First-principles data

According to HISS, the ordered Ga<sub>0.4</sub>Al<sub>0.6</sub> (10-11) surface (space group R-3m, #166) (5.0 Å thick film) (remark: doubtful: it includes the strain energy of another functional's geometry) has a surface energy of 0.7 J/m².
According to HSE06, the (10-11) surface of Ta6Zn7 (space group R-3m) (4.3 Å film) has a density of states within about 0.2 eV of the Fermi level of 0.638 states/eV per atom.
According to WC, a (010) slab of Pd-In compound PdIn<sub>2</sub> (space group Fddd, #70) (7.4 Å thick film) has a work function of 4.0 eV.
At the PBEsol level, the ordered Hf<sub>2</sub>CSi<sub>0.5</sub>Ge<sub>0.5</sub> (11-20) surface (space group P-6m2, #187) (8.1 Å thick film) shows a work function of 3.4 eV.
According to PBEsol+DMFT, a (001) slab of FeBi<sub>2</sub>F<sub>8</sub> (iron bismuth fluoride) (space group C2/m, #12) (8.8 Å thick film) has a largest lasting moment of a d shell in the paramagnet of 3.921 μB and a largest instantaneous moment of a d shell of 3.932 μB.
According to r2SCAN+rVV10, a neutral Br vacancy (VBr) in Rb<sub>4</sub>MnBr<sub>6</sub> (rubidium manganese bromide) (space group R-3c, #167) (supercell size: 44 atoms) has a net spin moment of the cell of 19 μB and a largest spin moment on one atom of 4.635 μB.
At the vdW-DF-C09 level, CoPdPt<sub>2</sub>Se<sub>6</sub> (cobalt palladium platinum selenide) (space group R-3, #148) shows a calculated band gap of 0.0 eV.
At the r²SCAN level, the Ba<sub>2</sub>SeH<sub>2</sub> (10-11) surface (space group P-3m1, #164) (17.3 Å thick film) shows an ionization potential of 3.0 eV.
According to r²SCAN, cubic BaFeO<sub>3</sub> has a density of states within about 0.4 eV of the Fermi level of 0.160 states/eV per atom and a largest spin moment on one atom of 3.405 μB.
At the HSE06 level, AgNi<sub>2</sub>GaF<sub>8</sub> (silver nickel gallium fluoride) (space group Cmmm, #65) shows a calculated widest gap near the Fermi level of 3.254 eV, a calculated gap between filled and empty levels of 3.254 eV and a largest spin moment on one atom of 1.806 μB.
According to PET-OMat-S (machine-learned potential), the (110) surface of TiRhCu (space group I4mm) (11.1 Å film) has a surface energy of 1.7 J/m².
According to HISS, a (10-10) slab of CaVGe<sub>3</sub> (calcium vanadium germanide) (space group P6<sub>3</sub>/mmc, #194) (15.9 Å thick film) has a density of states within about 0.2 eV of the Fermi level of 0.189 states/eV per atom.
According to SevenNet-l3i5 (machine-learned potential), the Nb-Ir-Ga compound NbIr<sub>5</sub>Ga<sub>4</sub> (space group P4/mmm, #123) has a shear modulus (Hill average) of 41.52 GPa, a Young's modulus (Hill average) of 117.5 GPa, an elastic constant C11 of 314.6 GPa, an elastic constant C12 of 194.6 GPa, an elastic constant C13 of 190.7 GPa and an elastic constant C33 of 299.9 GPa.
According to HSE06, Ga incorporated on the B sublattice (GaB) in CaPdNi<sub>3</sub>B (calcium palladium nickel boride) (space group P6/mmm, #191) (site fraction 1/6) has a substitution energy of 1.5 eV.
According to HSE06, a (001) slab of Ti-Ta compound TiTa<sub>5</sub> (space group P2<sub>1</sub>/m, #11) (16.0 Å thick film) has a density of states within about 0.2 eV of the Fermi level of 1.088 states/eV per atom.
At the HISS level, the (11-20) surface of Li2Nb2Se3S (space group P3m1) (8.6 Å film) (remark: doubtful: it includes the strain energy of another functional's geometry) shows a surface energy of 1.3 J/m².